VMoTaO6 (P42nm) was studied in MACE-MPA-0 (machine-learned potential) (remark: not the ground state), where its bulk modulus equals 212 GPa.
Within HSE, 21R-SiC (R3m) (+1.2% uniaxial strain along [1-100]) is found to have a theoretical smallest direct gap of 3.906 eV. In the lab, unstrained SiC (3C, F-43m) shows a smallest direct gap of 6.0 eV (298 K).
Within r²SCAN, MgZr3Ir2NiAl2 (Amm2) is found to have a density of states within about 0.2 eV of the Fermi level of 0.621 states/eV per atom.
A15 Ta3Ge was studied in MS-B86bl, where its theoretical band gap equals 0.00 eV. Experimentally, it has a band gap of 0 eV (A15 (Cr3Si type), a metal, no gap).
SrHg3F8 (Pm-3m) was studied in r²SCAN (remark: doubtful), where its hole mass (harmonic mean over directions) equals 4.910 m_e.
zirconium germanate (Cmmm) (+1.5% (001) biaxial strain, out-of-plane dimension fixed) was studied in GGA-PBEsol, where its energy relative to the unstrained cell equals 6.385 meV/atom and its mean in-plane stress, positive in tension equals 6.392 GPa.
Within rev-vdW-DF2, Mo8NbW (P-1) (on the lattice of Mo8CrW) is found to have a density of states within about 0.2 eV of the Fermi level of 0.539 states/eV per atom.
In3Al2P4N (Imm2) was studied in GGA-PBEsol, where its mean electron effective mass equals 0.12 m_e.
wurtzite CdSe (P63mc) was studied in GGA-PBEsol (remark: without LO-TO splitting), where its highest zone-center phonon frequency equals 185 cm-1.
Within PBEsol0, hafnium disulphide (Pca21) is found to have a lowest optical phonon at the zone centre (negative if imaginary) of 74.17 cm⁻¹.
Within PET-MAD-S 1.6 (machine-learned potential), In4N3Sb (Pmm2) is found to have a volume of 19.0 Å³/atom.
Within vdW-DF-cx, Nb4Rh (I4/m) (remark: without LO-TO splitting) is found to have a highest zone-center phonon frequency of 255 cm-1.
BeCdSnSiP4 (I-4) was studied in r²SCAN, where its hole mass (harmonic mean over directions) equals 0.262 m_e, its highest zone-centre vibration of the computed cell equals 506.4 cm⁻¹ and its energy of mixing from BeCdSn2P4 and BeCdSi2P4 in the I-4 structure equals 30.57 meV/atom.
MgRuPdIn (F-43m) was studied in r2SCAN-L, where its density of states within about 0.2 eV of the Fermi level equals 0.435 states/eV per atom and its mean Fermi velocity equals 5.413 10⁵ m/s.
ordered In0.5Ga0.25Al0.25P0.75Sb0.25 (Cm) ((001) plane strained biaxially by +2%) was studied in GGA-PBEsol, where its theoretical band gap equals 0.30 eV.
RbBrF2 (R-3m) ((0001) plane strained biaxially by -1.5%) was studied in r²SCAN, where its static dielectric constant equals 5.0.
Within PET-OMat-S (machine-learned potential), RbK3Na4S4 (I4mm) (+1.8% shear strain between [100] and [001]) is found to have an energy relative to the unstrained cell of 0.339 meV/atom and a shear stress of 0.215 GPa.
cadmium tin arsenide (P-4m2) was studied in PET-OMAD-S (machine-learned potential), where its formation energy equals -0.07 eV/atom. In experiments on CdSnAs2 (I-42d), the formation enthalpy is -60.7 kJ/mol.
Within PET-OMAD-S (machine-learned potential), AlMoPt6 (P4/mmm) is found to have an elastic constant C44 of 108.0 GPa, a Poisson's ratio (Hill average) of 0.333, a longitudinal speed of sound in a polycrystal of 4.559 km/s, a transverse speed of sound in a polycrystal of 2.281 km/s and an elastic Debye temperature of 310.5 K.
Within optB88-vdW, ordered In1.5Al0.5NSb (Cm) is found to have a density of states within about 0.4 eV of the Fermi level of 0.217 states/eV per atom.
Within rSCAN, Zr3Ta3SiAs2 (P-62m) (remark: doubtful: it includes the strain energy of another functional's geometry) is found to have a formation energy of -0.78 eV/atom.
SrCo2Al3 (P6/mmm) was studied in GGA-PBEsol, where its bulk modulus equals 100 GPa.
Within GGA-PBEsol, MgZn5Se6 (Pmm2) (remark: without LO-TO splitting) is found to have a highest zone-center phonon frequency of 301 cm-1.
HfZn (P4/mmm) was studied in PET-MAD-S 1.6 (machine-learned potential), where its volume equals 17.6 Å³/atom.